Crystal  Space group  Case  Method  Remark  Directionally averaged hole effective mass (harmonic mean) [m_0]
tetragonal carbon dioxide (CO2)  P42/mnm  at a pressure of 3 GPa  r2SCAN+D3(BJ)  doubtful: two programs disagree under rVV10  2.256
CsInSnF6  P312  -  r2SCAN meta-GGA  doubtful  3.662
monoclinic Al3GaO8Zn2  Cm  lattice parameters set to Zn2InAl3O8 values  r2SCAN meta-GGA  doubtful  1.929
triclinic C4H5N3O2  P1  at a pressure of 4 GPa  BLYP+D3  -  1.407
demicheleite-(Cl) (bismuth sulfide chloride)  Pnma  -  AM05  -  0.766
rhombohedral BaGe2O6Zn  R-3  lattice parameters set to SrZnGe2O6 values  WC  -  1.681
1T-PtS2  P-3m1  +2.25% shear strain between [11-20] and [0001]  r2SCAN meta-GGA  doubtful  0.544
orthorhombic AsHf2KO6  Amm2  at a pressure of 9 GPa  DFT (PBEsol)  -  1.743